Sbᵢ diffusion in diniobium nitride (P3̄1m) was studied in r2SCAN, where its Bader charge of Sb (at the transition state) equals -0.67 e, its magnetic moment of Sb (at the transition state) equals 0 μB, its relaxation volume (at the transition state) equals 23.3 Å³, its shortest Sb-Nb distance (at the transition state) equals 2.42 Å and its shortest Sb-N distance (at the transition state) equals 2.82 Å.
Within TASK, an N vacancy near the interface of pseudomorphic Al0.5Ga0.5N on GaN(0001) (3.5 Å into the Al0.5Ga0.5N from interface 1, the Ga face, (0001), of GaN against Al0.5Ga0.5N, at a site bonded to 2 Al + 2 Ga) (remark: one site in one model; a metastable level in HSE06; the same calculation in HSE06 missed its lab check) is found to have a transition level above valence band of GaN (+3/+2) of 0.31 eV.
a shorted capacitor of wurtzite Ga0.67Sc0.33N (0001) between Zr-ended ZrN(111) electrodes (8 cation planes thick, ordered alloy with zigzag chains of the rarer cation, rock-salt ZrN strained to fit the film, single domain) was studied in LDA on r2SCAN+rVV10 geometries (remark: the same calculation in HSE06 missed its lab check; an interface reacted; carriers spilled into the film in r2SCAN+rVV10, so barriers and fields reflect a pinned band edge, not the interface), where its electron barrier (interface that the polarization points away from) equals -0.02 eV, its electron barrier (interface that the polarization points toward) equals 1.17 eV, its hole barrier (interface that the polarization points away from) equals 3.09 eV and its hole barrier (interface that the polarization points toward) equals 1.89 eV.
Within PW6B95-D3(BJ)//ωB97X-D3(BJ), the gas-phase silylation reaction RhCl(PF₃)₂ + SiHCl₃ → Rh(SiCl₃)(PF₃)₂ + HCl (remark: not checked against measurements; an atom bridges the metal and another atom in the product) is found to have a reaction enthalpy at 298 K of -1.0 kJ/mol.
Within ωB97M-V/C-PCM//B3LYP-D4, the cleavage of the Si–O bond by aqueous HF₂⁻ in the Si(OSiH₃)(OH)₂-OSiH₃ cluster model of SiO₂ (1 M etchant, 4 more waters treated explicitly, associative channel, distinct from the lowest-lying path found) (remark: this method missed its lab check) is found to have a Gibbs energy barrier at 25 °C (largest rise from the reactants or any minimum reached first) of 58.5 kJ/mol.
An O atom (in F4HMoO; bonded to H and Mo, and to Ga of the surface) of the adsorbed product of the step O-MoF5* + H2O → O-MoF4(OH)* + HF (earlier: MoF6 binds at O-H and loses F as HF) on amorphous InGaZnO₄ with 6.9 OH groups/nm² (adsorbate coverage of 0.86 per nm²) was studied in r2SCAN on r2SCAN+rVV10 geometries (remark: one small patch, and a learned potential made the glass; the surface is metastable, as it has a lower form; the product may have lower forms), where its Bader charge of O (ground state) equals -1.19 e, its Bader charge of O (with the core hole, counting its charge) equals -0.82 e and its adsorbate's gain of Bader electrons with the core hole (which overstates the charge transfer) equals 0.29.
The reaction Ge-Ge + H2 → Ge-H + H-Ge of one molecule with one Ge-Ge bond in glassy GeSe (at one 2.5 Å bond picked for a low product, with the attacked Ge bonded to 3 Se and 1 Ge, and the leaving Ge to 4 Ge at angles of 82°, 107° and 112° to the bond, in the product) was studied in r2SCAN+rVV10 (remark: a learned potential made the glass), where its Bader charge of the attacked Ge equals 1.06 e, its Bader charge of the leaving Ge equals 0.27 e, its Bader charge of the molecule's attacking H equals -0.27 e and its Bader charge of the transferred H equals -0.28 e.
Within r2SCAN, an O atom (bonded to 3 In; 3.57 Å from the defect) at an O vacancy (charge 0; the missing O was bonded to 4 In; nearest metals In at 1.5 Å, In at 1.9 Å, In at 2.4 Å, In at 2.6 Å and In at 3.7 Å) in amorphous In-Ga-Zn oxide (In:Ga:Zn = 10:1:1) (remark: such values missed their lab check; a learned potential made the glass; includes a lasting rearrangement of the glass) is found to have a quadrupole coupling C_Q of ¹⁷O of 4.95 MHz and a field-gradient asymmetry η of 0.34.
Within RPBE ΔSCF on r2SCAN+rVV10 geometries, a surface O atom (bonded to Ir, and to Ti of the adsorbate; 0.8 Å above the adsorbate-free surface's top heavy atom) beside intact adsorbed TiBr4 on Ir(111), with a quarter layer of O in fcc hollows (2×2) (coverage 0.98 per nm²) (remark: its lab check passed, but had no case like this; at best metastable, as a reacted form is lower; a bond of the surface opens) is found to have a core-level O 1s binding energy (from the Fermi level, calibrated to one measured line) of 529.78 eV.
a single Ru atom adsorbed at the B step edge (triangular microfacet) of Re(0001) was studied in PBEsol (remark: the same calculation in r2SCAN+rVV10 missed its lab check on barriers), where its hopping barrier on the upper terrace equals 0.517 eV, its hopping barrier along the step's foot equals 0.585 eV, its barrier for descending the step by a hop, from its upper edge equals 0.858 eV, its Ehrlich-Schwoebel barrier by a hop (descent saddle less terrace saddle) equals 0.439 eV, its barrier for descending the step by exchange, from its upper edge equals 0.694 eV and its Ehrlich-Schwoebel barrier by exchange (descent saddle less terrace saddle) equals 0.275 eV.
Within rev-vdW-DF2 on r2SCAN+rVV10 geometries, the reaction Si-O + CH3OH → Si-OCH3 + H-O of one molecule with one Si-O bond in phosphosilicate glass with one P to eight Si (modelled as Si32P4O74) (lowest found in a search over such bonds) (remark: barely checked against measurements; the glass is a bond-switching model; probably about 0.2 eV too low, to judge by coupled cluster on molecules) is found to have a transition-state energy (relative to the free gas and the empty glass) of 0.26 eV.
the gas-phase dissociative ionization e⁻ + Co(acac)(CO) → Co(acac)⁺ + CO + 2 e⁻ (acac: acetylacetonato) was studied in PBE0-D3(BJ)//ωB97X-D3(BJ) (remark: not checked against measurements), where its thermochemical threshold energy at 0 K equals 8.40 eV.